Q: What does r²SCAN+SOC give for a neutral platinum-on-silicon antisite defect (PtSi) (3-fold site) in monoclinic YPtSi$_2$ (P2$_1$/m) (32-atom supercell)?
A: The density of states within about 0.4 eV of the Fermi energy is 0.319 states/eV per atom.